Calculated properties

The recoil ejection of GaCl from the surface of (110)-oriented GaAs with 3.0 × 10¹⁴ chlorine atoms/cm² added to its bare surface (kick along the outward normal to the group GaCl as a whole with ligands that it shared with its neighbours, which has 3 Ga-As and 1 Cl-Ga bonds to the surface and whose Ga lies 1.91 Å below the highest atom, 1.35 nm² cell at 0 K, one trajectory after a recoil of 5.882 eV) was studied in r2SCAN molecular dynamics, where its magnetic moment summed over the atomic spheres of the GaCl at 232.96 fs equals 0.00 μ_B. Within TASK on r2SCAN geometries, α-Ga2O3 (R-3c) with a 6.25% Ge fraction on the Ga sublattice (2.6×10²¹ cm⁻³) (periodic array of neutral dopants, at the undoped r2SCAN lattice, no spin-orbit coupling) (remark: the same calculation in HSE06 missed its lab check) is found to have a cc component of the optical mass tensor for undoped host bands rigidly filled to the same electron density of 0.567 m_e and a m*_opt ⊥ c (undoped host, rigid bands, same n) of 0.526 m_e. Within DFT (r2SCAN), Au incorporated on the Ni sublattice in nickel disilicide (NiSi2) (space group Fm-3m) is found to have a q_Bader(Au) of -1.74 e, an Au magnetic moment of 0 μ_B, a defect relaxation volume of 15.7 Å³ and a shortest gold-silicon distance of 2.50 Å. Within r2SCAN+rVV10, the reaction In-O-H* + AlMe3 → In-O-AlMe2* + CH4 (next cycle's ligand exchange; following O-H* + InMe3 → O-InMe2* + CH4 and then O-InMe2* + H2O → O-InMe(OH)* + CH4 and then O-InMe(OH)* + H2O → O-In(OH)2* + CH4; the grafted In is bonded to one O and one OH of the surface) on hydroxylated α-cristobalite SiO2(101) (single silanols, 4.9 OH/nm²) (1.63 nm² cell) (remark: the starting surface has a lower form) is found to have a zero-point correction to the activation barrier (from an intermediate) of -0.15 eV, a ZPE correction to the TS energy (relative to separated reactants) of -0.02 eV, a ZPE correction to E_ads (before reaction) of 0.08 eV and a zero-point contribution to the reaction energy, with reactants and products each at infinite separation of 0.07 eV. Ga on Si's site next to vanadium (V, which isn't a vacancy) on Si's site in 4H-SiC (space group P63mc) (in its lowest form at each charge) was studied in DD-r2SCAN (remark: the pair may not be bound; not checked against measurements), where its (-1/-2) level relative to the valence band maximum equals 2.69 eV, its linear pressure coefficient of ε(-1/-2) − E_VBM equals 17 meV/GPa and its ∂(E_CBM − ε(-1/-2))/∂P equals -14 meV/GPa. Within RPBE//rev-vdW-DF2, ZrCp adsorbed on Al-terminated D023-ZrAl3(110) (remark: the same calculation in rev-vdW-DF2 missed its lab check) is found to have a formation energy relative to Zr(s), CH4(g) and H2(g) of 4.44 eV. Within optB88-vdW//rev-vdW-DF2, the reaction Al(C2H5)3* → Al(C2H5)2* + C2H5* on Al/Ni-terminated NiAl(110) precovered with 2.4 acac per nm² (1.64 nm² cell, acac: acetylacetonate) (remark: the same calculation in rev-vdW-DF2 missed its lab check on clean surfaces' barriers) is found to have an activation energy from the adsorbed reactant of 0.78 eV and an Ea,app (from the gas-phase reactant) of 0.03 eV. Within HSE06 ΔSCF on r2SCAN geometries, a metal with a share of the trapped electrons at interstitial H (charge -1; with two electrons trapped on metals) in amorphous In-Ga-Zn-O (In:Ga:Zn = 1:1:2) (remark: not checked against measurements; a learned potential made the glass; without the cell's charged background, about 0.2 eV higher per unit of positive charge; most sites may ionize in a larger cell; some sites aren't minima in HSE06; most sites include a lasting rearrangement of the glass; most sites are probably less stable than at charge +1) is found to have an average In 3d chemical shift at 29 indium sites from the mean indium binding energy in the defect-free film of -0.59 eV, a lowest In 3d binding energy shift among 29 In sites with respect to the In average in the defect-free film of -1.40 eV, an In 3d core-level binding energy shift relative to the In average in the defect-free film (maximum over 29 sites where the atom is In) of 0.01 eV, an In 3d core-level shift (CLS) averaged over the 9 sites with 3 O as bonded neighbours and referenced to the mean In binding energy in the defect-free film of -0.45 eV, an In 3d core-level shift (CLS) averaged over the 14 sites with 4 O as bonded neighbours and referenced to the mean In binding energy in the defect-free film of -0.60 eV and an In 3d core-level shift (CLS) averaged over the 5 sites with 5 O as bonded neighbours and referenced to the mean In binding energy in the defect-free film of -0.77 eV. Within PBEsol ΔSCF on r2SCAN+rVV10 geometries, a surface Zn atom (bonded to 3 O, and to F of the adsorbate; 1.0 Å below the adsorbate-free surface's top heavy atom; one of 3 alike) beside reacted MoF6 (split into F5MoO (with O from the slab, on Zn) and F (on Zn)) on bare wurtzite ZnO(10-10) (coverage 0.75 per nm²) (remark: its lab check passed, but had no case like this; other products may be lower) is found to have a Zn 2p3/2 core-level shift with respect to the substrate line of 0.20 eV. Within DFT (r2SCAN), diffusion of the pair of substitutional As and a vacancy on Si sites along the (131) twin boundary in C54 TiSi2 (with a the shortest axis and c the longest) (remark: not checked against measurements) is found to have an energy of the defect at the boundary minus that of the same defect in bulk TiSi2 of -1.30 eV. a shorted capacitor of polar (Pca21) HfO2 (001) between Ti-ended TiN(111) electrodes (8 cation planes thick, rock-salt TiN strained to fit the film, abrupt single-domain model, polarization counted from cubic fluorite, with 1/2 O removed and 1/2 F added for each outermost cation at its top interface, polarized away from the top interface, at the interface that the polarization points away from) was studied in r2SCAN+rVV10 (remark: not checked against measurements), where its density of atomic contacts across the interface between film-side Hf and electrode-side Ti equals 22.9 per nm², its shortest Hf(film)–Ti(electrode) distance equals 3.07 Å and its average Hf(film)–Ti(electrode) contact distance equals 3.39 Å. an O vacancy with added NH near the a-SiO2/a-InGaZnO4 interface (0.3 Å into the amorphous SiO2 from interface 1) was studied in hybrid DFT (HSE06) (remark: one site in one model; the passivant doesn't stay bonded at the defect; includes a wider rearrangement of the stack; an unsure charge correction; this method missed its lab check), where its (+6/+3) charge transition level above the VBM of amorphous InGaZnO4 equals 1.03 eV. Within hybrid DFT (HSE06), a defect pair of In incorporated on the Hf sublattice and N incorporated on the O sublattice in monoclinic hafnium(IV) oxide (space group P21/c) (in its lowest form at each charge) (remark: not checked against measurements) is found to have a (+4/+3) level relative to the valence band maximum of 0.73 eV, a linear pressure coefficient of ε(+4/+3) − E_VBM of -28 meV/GPa and a ∂(E_CBM − ε(+4/+3))/∂P of 28 meV/GPa. A surface O atom (bonded to H and Ta, and to Ta of the adsorbate; level with the adsorbate-free surface's top heavy atom) beside the adsorbed product of the step O-H* + O-Ta(NMe2)4* → (O)2Ta(NMe2)3* + HNMe2 (earlier: Ta(NMe2)5 binds at O-H and loses NMe2 as HNMe2) on amorphous Ta2O5 surface at a coverage of 4.7 OH per nm² (coverage 0.79 per nm²) was studied in r2SCAN ΔSCF on r2SCAN+rVV10 geometries (remark: its lab check passed, but had no case like this; one small patch, and a learned potential made the glass; the surface is metastable, as it has a lower form; the product may have lower forms), where its O 1s binding energy (referenced to the vacuum level of the adsorbate-free surface, calibrated to one measured line) equals 537.07 eV, its O 1s core-level shift with respect to the substrate line equals 1.84 eV, its initial-state component of the O 1s binding energy shift with respect to the substrate line equals 0.75 eV and its final-state contribution to the O 1s core-level shift relative to the substrate peak equals 1.09 eV. A Si atom (bonded to 4 O, and to N of the surface) of intact adsorbed Si(OEt)4 on clean cubic TaN(100) in a distorted geometry (coverage 0.65 per nm²) was studied in r2SCAN ΔSCF on r2SCAN+rVV10 geometries (remark: its lab check passed, but had no case like this; the thin slab distorts; the surface is metastable, as it has a lower form; the slab is probably too thin, so it may be 0.4 eV off; the hole is probably overscreened in this small cell), where its EB(Si 2p3/2) (EF = 0, calibrated to one experimental line) equals 103.20 eV. Within r2SCAN+rVV10, the reaction Te-O + NH3 → Te-NH2 + H-O of one molecule with one Te-O bond in amorphous TeO2 (at one 2.03 Å bond picked as typical, with the attacked Te bonded to 4 O, and the leaving O to 2 Te at an angle of 123° to the bond, before the molecule comes) (remark: a learned potential made the glass) is found to have a Bader charge on the attacked Te atom of 2.42 e and a Bader charge of the leaving oxygen of -1.17 e. Within harmonic transition-state theory on optB88-vdW//rev-vdW-DF2, the elementary step Mo(NH)(PF3)3* → Mo(NH)(PF3)2* + PF3* on the Mo/N termination of β-Mo2N(001) (remark: the same calculation in rev-vdW-DF2 missed its lab check on barriers; only an estimate, as no saddle converged) is found to have a log10 k_fwd (s⁻¹) at 200 °C of 12.7, a log10 k_fwd (s⁻¹) at 300 °C of 12.7, a log10 k_fwd (s⁻¹) at 400 °C of 12.7 and a log10 kb (s⁻¹ per site, unit coverages) at 300 °C of 12.6. Ni interstitial at the Ga-core Lomer dislocation in gallium monophosphide (GaP) (space group F-43m) (Burgers vector 1/2⟨110⟩, line along ⟨110⟩, glide plane (001), core structure: 5/7 ring, one defect per 15.4 Å of line) was studied in HSE06 on r2SCAN geometries (remark: the same calculation in r2SCAN missed its lab check in Si; includes the potential of a charged line, which depends on the cell; the crystal between the cell's cores is strongly sheared), where its defect–dislocation interaction energy at EF = Eg/2 above the VBM, attraction counted as positive, charge +1 at the core and 0 in bulk equals 0.69 eV and its dislocation binding energy of the defect with charge +1, positive if attractive equals 1.11 eV. Within HSE06 ΔSCF on r2SCAN geometries, a defect pair of F incorporated on the O sublattice and F incorporated on the O sublattice in α-beryllium monoxide (charge 0, atom: F with 3 Be at 1.53 to 1.85 Å, part of the defect) (remark: such values missed their lab check, which had only other elements) is found to have a F 1s XPS chemical shift vs. F on the O site (q = +1) of -2.39 eV. Within LAK on r2SCAN geometries, P-4m2 Si3Ge with 3.8×10²⁰ Tl atoms/cm³ occupying 3.12% of the Ge positions (ordered alloy, periodic array of neutral dopants, at the undoped r2SCAN lattice, no spin-orbit coupling) (remark: not checked against measurements) is found to have a free holes per dopant of 1. interstitial H near the interface of orthorhombic Hf0.5Zr0.5O2(100) on amorphous Al2O3 (3.6 Å into the amorphous Al2O3 from interface 1, bonded to 1 O at charge +1, bonded to 2 Al at charge -1) was studied in hybrid DFT (HSE06) (remark: one site in one model; includes a wider rearrangement of the stack; this method missed its lab check), where its position of the +1/-1 level above the valence-band top of orthorhombic Hf0.5Zr0.5O2 equals 4.05 eV, its ε(+1/-1) below the CBM of orthorhombic Hf0.5Zr0.5O2 equals 1.51 eV, its (+1/-1) charge transition level above the VBM of amorphous Al2O3 equals 3.59 eV and its trap level (+1/-1) below EC of a-Al2O3 equals 1.84 eV. the reaction SiH3N(CH3)2* → N(CH3)2* + SiH3* on Ni/Si-terminated NiSi(111) precovered with 1.9 dmap per nm² (1.54 nm² cell, dmap: 1-dimethylamino-2-propoxide) was studied in optB88-vdW//rev-vdW-DF2 (remark: the same calculation in rev-vdW-DF2 missed its lab check on clean surfaces' barriers; the layer has a lower arrangement that the search missed; any barrier to entering the layer is left out), where its Ea,app (from the gas-phase reactant) equals -0.70 eV. Within r2SCAN-D4//ωB97X-D3(BJ), cleavage of the Cr(C6H6)(CO)2–CO bond in gas-phase Cr(C6H6)(CO)3 (remark: not checked against measurements; the double hybrid and the other functionals disagree; a ground state's spin is unsure) is found to have a bond strength (BDE, 0 K) of 2.27 eV. The reaction Si-Si + CH3OH → Si-OCH3 + H-Si of one molecule with one Si-Si bond in hydrogenated amorphous silicon carbide (SiC:H) with 42% H (modelled as Si40C44H60) (at the bond with the lowest transition state found) was studied in rev-vdW-DF2 on r2SCAN+rVV10 geometries (remark: barely checked against measurements; the glass is a bond-switching model; probably about 0.2 eV too low, to judge by coupled cluster on molecules), where its activation barrier ΔE‡ referenced to the molecule's most stable precursor state at the bond equals 1.63 eV.